First-principles data

We ran HSE06 on Mg$_3$Pd$_4$Ga$_2$ (P$\bar{3}$m1) (+1.2% biaxial strain parallel to (0001)) and found that its atomic volume is 15.8 Å^3/atom.